D022 TaPd3 [I4/mmm], Y substituting for Pd (site 2 of 2), 1 in 27 | r²SCAN | lattice constant a: 3.914 Å | unit-cell edge length c: 8.117 Å | avg. dopant–NN distance (12 neighbors): 2.883 Å | volume change per atom: 2.366 %
Pd-In compound Pd<sub>3</sub>In<sub>7</sub> [Im-3m, No. 229], Ni<sub>Pd</sub> center, 1 in 12 | r²SCAN | lattice constant a: 9.474 Å | avg. dopant–NN distance (9 neighbors): 2.728 Å | volume change per atom: -0.799 %
clinopyroxene CaZnGe<sub>2</sub>O<sub>6</sub> [C2/c, No. 15], Ga<sub>Ge</sub> center, 1 in 8 | r²SCAN | lattice constant a: 10.17 Å | lattice constant b: 8.937 Å | unit-cell edge length c: 5.432 Å | avg. dopant–NN distance (4 neighbors): 1.842 Å | volume change per atom: -0.216 %
Mg-Zr-Rh-Zn compound MgZrRhZn [F-43m, No. 216], Sn<sub>Mg</sub> center, 1 in 8 | r²SCAN | lattice constant a: 6.464 Å | avg. dopant–NN distance (8 neighbors): 2.835 Å | volume change per atom: 0.376 %
CsBF<sub>4</sub> [Pnma, No. 62], Ra<sub>Cs</sub> center, 1 in 4 | r²SCAN | lattice constant a: 10.12 Å | lattice constant b: 5.490 Å | unit-cell edge length c: 7.548 Å | avg. dopant–NN distance (17 neighbors): 3.517 Å | volume change per atom: -1.879 %
Li2BaMg2Si2 [R-3m], Au substituting for Li, 1 in 14 | r²SCAN | lattice constant a: 4.558 Å | unit-cell edge length c: 26.21 Å | avg. dopant–NN distance (6 neighbors): 2.721 Å | volume change per atom: -0.344 %
Fe-Pt-Pd compound Fe<sub>2</sub>PtPd [P2/m, No. 10], Mo<sub>Fe</sub> center (site 1 of 3), 1 in 16 | GGA-PBEsol (remark: doubtful) | lattice constant a: 5.357 Å | lattice constant b: 2.678 Å | unit-cell edge length c: 7.933 Å | avg. dopant–NN distance (12 neighbors): 2.674 Å | volume change per atom: 0.601 %
Zr<sub>3</sub>Si<sub>3</sub>N<sub>8</sub> [R3, No. 146], Ge<sub>N</sub> center (next to 3 Zr), 1 in 16 | r²SCAN | lattice constant a: 9.466 Å | unit-cell edge length c: 6.710 Å | avg. dopant–NN distance (3 neighbors): 2.380 Å | volume change per atom: 4.800 %
ordered K<sub>0.6</sub>Na<sub>0.4</sub>I [Immm, No. 71], S<sub>I</sub> center (next to 4 K and 2 Na), 1 in 15 | HSE06 | lattice constant a: 4.779 Å | lattice constant b: 6.933 Å | unit-cell edge length c: 24.37 Å | avg. dopant–NN distance (6 neighbors): 3.299 Å | volume change per atom: -1.538 %
ordered Hf<sub>0.5</sub>Zr<sub>0.5</sub>S<sub>1.5</sub>Te<sub>0.5</sub> [P-3m1, No. 164], Cl<sub>S</sub> center (site 3 of 3), 1 in 18 | r2SCAN+D3(BJ) | lattice constant a: 3.714 Å | unit-cell edge length c: 24.59 Å | avg. dopant–NN distance (3 neighbors): 2.694 Å | volume change per atom: -0.171 %
C15 TaV<sub>2</sub>, Zr<sub>V</sub> center, 1 in 16 | r²SCAN | lattice constant a: 7.159 Å | avg. dopant–NN distance (6 neighbors): 2.633 Å | volume change per atom: 2.177 %
Mg-Fe-Sn compound MgFe<sub>4</sub>Sn<sub>6</sub> [I-42m, No. 121] | r²SCAN | lattice constant a: 6.811 Å | unit-cell edge length c: 9.530 Å | theoretical density: 7.211 g cm⁻³ | avg. NN distance r<sub>NN</sub>: 2.596 Å | minimum nearest-neighbour distance: 2.439 Å
Sn<sub>2</sub>As<sub>2</sub>Se<sub>5</sub> [P-3m1, No. 164], Cu<sub>Sn</sub> center, 1 in 8 | r2SCAN+rVV10 | lattice constant a: 3.932 Å | unit-cell edge length c: 16.26 Å | avg. dopant–NN distance (6 neighbors): 2.892 Å | volume change per atom: -1.542 %
YbH<sub>2</sub>O<sub>2</sub>Cl [P2<sub>1</sub>/m, No. 11], Hf<sub>Yb</sub> center, 12.5% Hf | r²SCAN | lattice constant a: 6.191 Å | lattice constant b: 3.529 Å | unit-cell edge length c: 6.588 Å | avg. dopant–NN distance (6 neighbors): 2.186 Å | volume change per atom: -0.521 %
ZrSn<sub>4</sub>S<sub>10</sub> (zirconium tin sulfide) [C2/m, No. 12] | r2SCAN+D3(BJ) | lattice constant a: 22.36 Å | lattice constant b: 3.659 Å | unit-cell edge length c: 8.763 Å | theoretical density: 4.257 g cm⁻³ | avg. NN distance r<sub>NN</sub>: 2.562 Å | lattice angle β of the conventional cell: 105.2 deg
NaSr<sub>2</sub>LaS<sub>4</sub> (sodium strontium lanthanum sulfide) [P2/m, No. 10] | r²SCAN | lattice constant a: 7.230 Å | lattice constant b: 4.249 Å | unit-cell edge length c: 7.272 Å
Cu2Ga2Se3Te [C2] | r²SCAN | lattice constant a: 12.65 Å | lattice constant b: 5.708 Å | unit-cell edge length c: 5.724 Å | lattice angle β of the conventional cell: 116.4 deg
Y2Co2Sn [P2/m] | r²SCAN | lattice constant a: 3.795 Å | lattice constant b: 3.982 Å | unit-cell edge length c: 7.139 Å | theoretical density: 6.616 g cm⁻³ | avg. NN distance r<sub>NN</sub>: 2.633 Å | average distance d<sub>avg</sub> from Co to the 9 nearest atoms: 2.767 Å
Cu2ZnGeTe4 [I-42m], V substituting for Zn, 1 in 5 | r²SCAN | lattice constant a: 6.039 Å | unit-cell edge length c: 12.01 Å | avg. dopant–NN distance (4 neighbors): 2.671 Å | volume change per atom: 0.457 %
Sc2Ru4GaAl [P4/mmm] | r²SCAN | lattice constant a: 4.370 Å | unit-cell edge length c: 6.183 Å
ordered Ga<sub>0.25</sub>Al<sub>0.75</sub>Sb [Amm2, No. 38], As<sub>Sb</sub> center (next to 4 Al), 1 in 16 | r²SCAN | lattice constant a: 4.345 Å | lattice constant b: 8.682 Å | unit-cell edge length c: 12.27 Å | avg. dopant–NN distance (4 neighbors): 2.509 Å | volume change per atom: -1.594 %
Sr-Rh-Zn compound Sr<sub>3</sub>Rh<sub>2</sub>Zn [R-3c, No. 167], Ba<sub>Sr</sub> center, 1 in 12 | r²SCAN | lattice constant a: 8.801 Å | unit-cell edge length c: 14.94 Å | avg. dopant–NN distance (6 neighbors): 3.223 Å | volume change per atom: 0.845 %
Cs<sub>2</sub>BiCl<sub>5</sub> (cesium bismuth chloride) [I4mm, No. 107] | HSE06 | lattice constant a: 8.101 Å | unit-cell edge length c: 9.449 Å
SrGaTaO<sub>5</sub> (strontium gallium tantalum oxide) [C2/c, No. 15] | HSE06 | lattice constant a: 6.958 Å | lattice constant b: 9.234 Å | unit-cell edge length c: 7.503 Å | theoretical density: 6.334 g cm⁻³ | avg. NN distance r<sub>NN</sub>: 1.951 Å | lattice angle β of the conventional cell: 114.5 deg